Computed values

[ωB97X-D3(BJ)] gas-phase reaction Hf(CH3O)3Cp + cyclo[OSiH2OSiH2] → Hf(OSiH2OSiH2(cyclo[CHCHCHCHCH]))(CH3O)3, second reactant: a molecular model of a siloxane ring of two Si; surface modeled: silica: Hirshfeld charge on the Hf in the product = 0.87 e, Hirshfeld charge on the Si at the reaction site in the product = 0.41 e